First-principles data

single Bi atom adsorbed at an A-type, square-microfaceted step of Co(0001); transition-state theory on RPBE (remark: the same calculation in r2SCAN+rVV10 missed its lab check on barriers); single-path rate of adatom descent at the step via the hopping mechanism at 25 °C 1100 s⁻¹; single-path rate of adatom descent at the step via the hopping mechanism at 100 °C 66000 s⁻¹; single-path rate of adatom descent at the step via the hopping mechanism at 250 °C 7e+06 s⁻¹; single-path rate of adatom descent at the step via the hopping mechanism at 400 °C 9.3e+07 s⁻¹
isolated Rh adatom at a close-packed step edge of Au(100); transition-state theory on r2SCAN+rVV10 (remark: this method missed its lab check on barriers; the adatom is metastable, as it's lower once it enters or rearranges the surface; functionals disagree on its spin); single-path rate of adatom descent at the step via the hopping mechanism at 25 °C 4.2e-10 s⁻¹; single-path rate of adatom descent at the step via the hopping mechanism at 100 °C 1.1e-05 s⁻¹; single-path rate of adatom descent at the step via the hopping mechanism at 250 °C 1.2 s⁻¹; single-path rate of adatom descent at the step via the hopping mechanism at 400 °C 730 s⁻¹
isolated Zr adatom at the B-type step (triangular microfacet) on Cu(111); transition-state theory on PBEsol with r2SCAN+rVV10's prefactor (remark: the same calculation in r2SCAN+rVV10 missed its lab check on barriers; the adatom is metastable, as it's lower once it enters or rearranges the surface); single-path rate of adatom descent at the step via the hopping mechanism at 25 °C 5.2e-08 s⁻¹; single-path rate of adatom descent at the step via the hopping mechanism at 100 °C 0.00043 s⁻¹; single-path rate of adatom descent at the step via the hopping mechanism at 250 °C 12 s⁻¹; single-path rate of adatom descent at the step via the hopping mechanism at 400 °C 3600 s⁻¹
isolated Mg adatom at the B-type step (triangular microfacet) on Ti(0001); transition-state theory on RPBE with PBEsol's prefactor (remark: the same calculation in r2SCAN+rVV10 missed its lab check on barriers); single-path rate of adatom descent at the step via the hopping mechanism at 25 °C 2.4 s⁻¹; single-path rate of adatom descent at the step via the hopping mechanism at 100 °C 630 s⁻¹; single-path rate of adatom descent at the step via the hopping mechanism at 250 °C 360000 s⁻¹; single-path rate of adatom descent at the step via the hopping mechanism at 400 °C 1.2e+07 s⁻¹
single Hf atom adsorbed at an A-type, square-microfaceted step of Os(0001); transition-state theory on PBEsol with r2SCAN+rVV10's prefactor (remark: the same calculation in r2SCAN+rVV10 missed its lab check on barriers); single-path rate of adatom descent at the step via the hopping mechanism at 25 °C 0.029 s⁻¹; single-path rate of adatom descent at the step via the hopping mechanism at 100 °C 18 s⁻¹; single-path rate of adatom descent at the step via the hopping mechanism at 250 °C 27000 s⁻¹; single-path rate of adatom descent at the step via the hopping mechanism at 400 °C 1.6e+06 s⁻¹
isolated Mn adatom at a close-packed step edge of Ir(100); transition-state theory on r2SCAN+rVV10 (remark: this method missed its lab check on barriers); single-path rate of adatom descent at the step via the hopping mechanism at 25 °C 7.2e-07 s⁻¹; single-path rate of adatom descent at the step via the hopping mechanism at 100 °C 0.0042 s⁻¹; single-path rate of adatom descent at the step via the hopping mechanism at 250 °C 84 s⁻¹; single-path rate of adatom descent at the step via the hopping mechanism at 400 °C 20000 s⁻¹
isolated Hf adatom at a close-packed step edge of Mo(110); transition-state theory on RPBE with r2SCAN+rVV10's prefactor (remark: the same calculation in r2SCAN+rVV10 missed its lab check on barriers); single-path rate of adatom descent at the step via the hopping mechanism at 25 °C 1.3e-11 s⁻¹; single-path rate of adatom descent at the step via the hopping mechanism at 100 °C 5.9e-07 s⁻¹; single-path rate of adatom descent at the step via the hopping mechanism at 250 °C 0.12 s⁻¹; single-path rate of adatom descent at the step via the hopping mechanism at 400 °C 100 s⁻¹
single Sn atom adsorbed at an A-type, square-microfaceted step of Zn(0001); transition-state theory on PBEsol with r2SCAN+rVV10's prefactor (remark: the same calculation in r2SCAN+rVV10 missed its lab check on barriers); single-path rate of adatom descent at the step via the hopping mechanism at 25 °C 440 s⁻¹; single-path rate of adatom descent at the step via the hopping mechanism at 100 °C 38000 s⁻¹; single-path rate of adatom descent at the step via the hopping mechanism at 250 °C 6.2e+06 s⁻¹; single-path rate of adatom descent at the step via the hopping mechanism at 400 °C 1e+08 s⁻¹
a single Cr adatom at a B step (with a triangular microfacet) of Ru(0001); transition-state theory on RPBE with PBEsol's prefactor (remark: the same calculation in r2SCAN+rVV10 missed its lab check on barriers; functionals disagree on its spin); single-path rate of adatom descent at the step via the hopping mechanism at 25 °C 94000 s⁻¹; single-path rate of adatom descent at the step via the hopping mechanism at 100 °C 3.8e+06 s⁻¹; single-path rate of adatom descent at the step via the hopping mechanism at 250 °C 2.7e+08 s⁻¹; single-path rate of adatom descent at the step via the hopping mechanism at 400 °C 2.8e+09 s⁻¹
isolated Al adatom at a close-packed step edge of V(110); transition-state theory on PBEsol (remark: the same calculation in r2SCAN+rVV10 missed its lab check on barriers); single-path rate of adatom descent at the step via the hopping mechanism at 25 °C 3.6e-05 s⁻¹; single-path rate of adatom descent at the step via the hopping mechanism at 100 °C 0.11 s⁻¹; single-path rate of adatom descent at the step via the hopping mechanism at 250 °C 950 s⁻¹; single-path rate of adatom descent at the step via the hopping mechanism at 400 °C 150000 s⁻¹
single Ir atom adsorbed at an A-type, square-microfaceted step of Hf(0001); transition-state theory on PBEsol (remark: the same calculation in r2SCAN+rVV10 missed its lab check on barriers; the prefactor is assumed, and may be tenfold off); single-path rate of adatom descent at the step via the hopping mechanism at 25 °C 0.0067 s⁻¹; single-path rate of adatom descent at the step via the hopping mechanism at 100 °C 5.8 s⁻¹; single-path rate of adatom descent at the step via the hopping mechanism at 250 °C 13000 s⁻¹; single-path rate of adatom descent at the step via the hopping mechanism at 400 °C 930000 s⁻¹
a single Fe adatom at a close-packed step of Nb(110); transition-state theory on r2SCAN+rVV10 with PBEsol's prefactor (remark: this method missed its lab check on barriers; the adatom is metastable, as it's lower once it enters or rearranges the surface; the program warned about an electronic state; the slab's magnetism may be an artefact); single-path rate of adatom descent at the step via the hopping mechanism at 25 °C 1e-06 s⁻¹; single-path rate of adatom descent at the step via the hopping mechanism at 100 °C 0.0052 s⁻¹; single-path rate of adatom descent at the step via the hopping mechanism at 250 °C 87 s⁻¹; single-path rate of adatom descent at the step via the hopping mechanism at 400 °C 19000 s⁻¹
a single Rh adatom at a B step (with a triangular microfacet) of Pt(111); transition-state theory on r2SCAN+rVV10 with PBEsol's prefactor (remark: this method missed its lab check on barriers; functionals disagree on its spin; the slab's magnetism may be an artefact); single-path rate of adatom descent at the step via the hopping mechanism at 25 °C 61 s⁻¹; single-path rate of adatom descent at the step via the hopping mechanism at 100 °C 8500 s⁻¹; single-path rate of adatom descent at the step via the hopping mechanism at 250 °C 2.3e+06 s⁻¹; single-path rate of adatom descent at the step via the hopping mechanism at 400 °C 5.3e+07 s⁻¹
isolated Zr adatom at a close-packed step edge of W(110); transition-state theory on RPBE with r2SCAN+rVV10's prefactor (remark: the same calculation in r2SCAN+rVV10 missed its lab check on barriers); single-path rate of adatom descent at the step via the hopping mechanism at 25 °C 1.1e-15 s⁻¹; single-path rate of adatom descent at the step via the hopping mechanism at 100 °C 3.5e-10 s⁻¹; single-path rate of adatom descent at the step via the hopping mechanism at 250 °C 0.00069 s⁻¹; single-path rate of adatom descent at the step via the hopping mechanism at 400 °C 2.1 s⁻¹